DFT results

Si occupying one C site near the interface between (11-20)-oriented 4H-SiC and its SiO2 overlayer, in 4H-SiC, d = 3.8 Å from interface 1, site CN = 4 (Si); HISS (remark: one site in one model; shallow levels aren't counted); trap charge state in equilibrium with E_F at E_v of 4H-SiC: 1 e; defect charge state with the Fermi level at the conduction band edge of 4H-SiC: 0.00 e